Tutton salt K₂Mg(SeO₄)₂·6H₂O by r²SCAN => elastic constant (C46) 0.0 GPa
Ba₃Rh₃Sn [Cmcm, no. 63] by r²SCAN => elastic constant (C44) 15.9 GPa, elastic constant (C55) 20.6 GPa, elastic constant (C66) 18.0 GPa
Y2Ir2Si2C [C2/m] by r²SCAN => elastic constant (C46) 3.2 GPa
Y₄Pd₂Zn [R3̄m, no. 166] by r²SCAN => elastic constant (C11) 99.9 GPa, elastic constant (C12) 60.2 GPa, elastic constant (C13) 55.2 GPa, elastic constant (C33) 92.1 GPa, elastic constant (C44) 35.4 GPa, elastic constant (C14) 8.1 GPa
Ba2CaCrO6 [Fm-3m] by r²SCAN => elastic constant (C11) 226 GPa, elastic constant (C12) 75.1 GPa, elastic constant (C44) 58.0 GPa
BaAg₂O₄ [I4₁/a, no. 88] by r²SCAN => elastic constant (C11) 120 GPa, elastic constant (C12) 61.9 GPa, elastic constant (C13) 81.4 GPa, elastic constant (C33) 239 GPa, elastic constant (C44) 32.3 GPa, elastic constant (C66) 24.5 GPa
RbHSeO4 [P1] by r²SCAN => elastic constant (C24) -0.1 GPa, elastic constant (C25) 2.6 GPa, elastic constant (C26) 0.1 GPa, elastic constant (C34) 0.3 GPa, elastic constant (C35) -2.9 GPa, elastic constant (C36) -0.1 GPa
LiFe(PO4)(OH) [P-1] by r2SCAN+U => elastic constant (C44) 72.9 GPa, elastic constant (C55) 60.2 GPa, elastic constant (C66) 57.0 GPa, elastic constant (C14) 1.7 GPa, elastic constant (C15) 5.5 GPa, elastic constant (C16) -4.3 GPa
C₆H₄FeN₃O₄S [P1̄, no. 2] by r2SCAN+rVV10 => elastic constant (C11) 17.7 GPa, elastic constant (C12) 6.5 GPa, elastic constant (C13) 8.8 GPa, elastic constant (C22) 36.8 GPa, elastic constant (C23) 8.0 GPa, elastic constant (C33) 18.4 GPa
La₂Ni₄AgSi₃ [P4̄m2, no. 115] by r²SCAN => elastic constant (C11) 190 GPa, elastic constant (C12) 73.2 GPa, elastic constant (C13) 108 GPa, elastic constant (C33) 170 GPa, elastic constant (C44) 49.3 GPa, elastic constant (C66) 23.0 GPa
KHg(CN)₂I [Cmcm, no. 63] by r2SCAN+rVV10 => elastic constant (C44) 7.2 GPa, elastic constant (C55) 16.5 GPa, elastic constant (C66) 6.0 GPa
RbCdBr3 [Pnma] by r2SCAN+rVV10 => elastic constant (C44) 12.7 GPa, elastic constant (C55) 10.1 GPa, elastic constant (C66) 16.2 GPa
ScPt₃Ga₃ [R3̄, no. 148] by r²SCAN => elastic constant (C11) 240 GPa, elastic constant (C12) 99.3 GPa, elastic constant (C13) 116 GPa, elastic constant (C33) 216 GPa, elastic constant (C44) 59.9 GPa, elastic constant (C14) -2.3 GPa
Y₃RhIr₂InSn₂ [Amm2, no. 38] by r²SCAN => elastic constant (C11) 135 GPa, elastic constant (C12) 106 GPa, elastic constant (C13) 105 GPa, elastic constant (C22) 170 GPa, elastic constant (C23) 95.1 GPa, elastic constant (C33) 175 GPa
Mg₆PdZn₅ [P2/m, no. 10] by r²SCAN => elastic constant (C11) 92.1 GPa, elastic constant (C12) 73.0 GPa, elastic constant (C13) 20.6 GPa, elastic constant (C22) 70.2 GPa, elastic constant (C23) 53.7 GPa, elastic constant (C33) 121 GPa
Ca2NiGa3 [Cm] by r²SCAN => elastic constant (C46) 11.5 GPa
WC-type MoC by r²SCAN => elastic constant (C11) 647 GPa, elastic constant (C12) 220 GPa, elastic constant (C13) 167 GPa, elastic constant (C33) 897 GPa, elastic constant (C44) 264 GPa
GeO₂N [P2/m, no. 10] by r2SCAN+rVV10 => elastic constant (C44) 5.3 GPa, elastic constant (C55) 4.0 GPa, elastic constant (C66) 39.5 GPa, elastic constant (C15) -0.1 GPa, elastic constant (C25) 1.7 GPa, elastic constant (C35) 2.1 GPa
HfNbCuSi₂ [C2/m, no. 12] by r²SCAN => elastic constant (C46) -2.1 GPa
YBiSe [P4/nmm, no. 129] by r2SCAN+rVV10 => elastic constant (C11) 128 GPa, elastic constant (C12) 73.0 GPa, elastic constant (C13) 25.6 GPa, elastic constant (C33) 135 GPa, elastic constant (C44) 25.9 GPa, elastic constant (C66) 75.1 GPa
(NH₄)₂Nd₂(CO₃)(C₂O₄)₃·2H₂O [P1̄, no. 2] by r2SCAN+rVV10 => elastic constant (C45) -4.3 GPa, elastic constant (C46) -9.5 GPa, elastic constant (C56) 5.9 GPa
BaCuGa₆ [P4/mmm, no. 123] by r²SCAN => elastic constant (C11) 106 GPa, elastic constant (C12) 41.5 GPa, elastic constant (C13) 38.5 GPa, elastic constant (C33) 138 GPa, elastic constant (C44) 43.9 GPa, elastic constant (C66) 35.9 GPa
BaTe₂ [C2/c, no. 15] by r2SCAN+rVV10 => elastic constant (C46) 2.4 GPa
Pd₂CuAgAu₄ [P4/mmm, no. 123] by r²SCAN => elastic constant (C11) 182 GPa, elastic constant (C12) 125 GPa, elastic constant (C13) 147 GPa, elastic constant (C33) 178 GPa, elastic constant (C44) 60.0 GPa, elastic constant (C66) 26.7 GPa